Co6HfZr2Si6 in I4/mmm, Bi substituting for Si (site 1 of 3), 16.7% Bi
functional: DFT-HSE06
electronic density of states near the Fermi level (within about 0.4 eV): 0.336 states/eV per atom

silver zinc tin sulfide in I-42m, Ti atom occupying a Sn lattice site (TiSn), on 1 of 4 sublattice sites
functional: SevenNet-l3i5 (machine-learned potential)
substitutional energy: -2.28 eV

hexagonal lithium peroxide, Ta atom occupying a Li lattice site (TaLi) (site 2 of 2), on 1 of 16 sublattice sites
functional: SCAN+rVV10
remark: doubtful
cell spin magnetic moment: 2 μ_B

Ga2In2S3Te3 in Cm
functional: r²SCAN+D3(BJ)
remark: doubtful
imaginary part of the refractive index at 193 nm: 2.246

Pb2GeBr6 in P-31m
functional: r²SCAN+rVV10
average electron effective mass: 0.39 m₀

CoSnTi in Pnma
functional: DFT-r2SCAN
a-axis length: 8.312 Å
b: 4.095 Å
c-axis lattice parameter: 5.935 Å

Sr2Bi2O2Te3 in C2/m, neutral He interstitial, 27-atom cell
functional: DFT-r2SCAN
largest displacement magnitude among host-lattice atoms: 0.173 Å

ZrWGe in Pnma, (100) surface, 14.0 Å film
functional: r²SCAN+SOC
electronic density of states near the Fermi level (within about 0.2 eV): 0.527 states/eV per atom

Ag2GeMgS4 (1 0 0) in I-4, 5.6 Å slab
functional: vdW-DF3-opt2
calculated minimum direct energy gap: 1.658 eV

Zr4VC2N3 in Imm2, neutral Zr vacancy (site 3 of 4), 30-atom cell, from the pure elements
functional: vdW-DF2
remark: doubtful: it includes the strain energy of another functional's geometry
defect formation energy: 2.60 eV

HfInSe2 in R3m, (11-20) surface, 5.4 Å film
functional: MS0
remark: doubtful: it includes the strain energy of another functional's geometry
surface energy: 0.49 J m-2

C3GaGe3N in Pm
functional: DFT-r2SCAN
modulus of rigidity (Hill average): 149.8 GPa
VRH Young's modulus: 355.7 GPa
Voigt-Reuss-Hill Poisson ratio ν_VRH: 0.188
Vickers hardness H_V from an empirical formula: 22.61 GPa
polycrystalline longitudinal elastic wave velocity v_l: 8.093 km s⁻¹
transverse elastic wave velocity in the polycrystal: 5.019 km s⁻¹

NiCuZnAl in F-43m, (110) surface, 8.2 Å film
functional: vdW-DF3-opt1
electronic density of states near the Fermi level (within about 0.2 eV): 0.399 states/eV per atom

Ge4InLa2Pt3 in P-4m2, neutral Ge monovacancy (VGe) (site 1 of 3), 30-site supercell
functional: DFT-HSE06
electronic density of states near the Fermi level (within about 0.4 eV): 0.297 states/eV per atom

LuO4Sb in P4/nbm
functional: r²SCAN+rVV10
cell volume per atom: 11.8 Å³ per atom

Pb2SeTe (1 0 0) in Pmmn, 17.7 Å slab
functional: TASK
valence band maximum below the vacuum level: 4.64 eV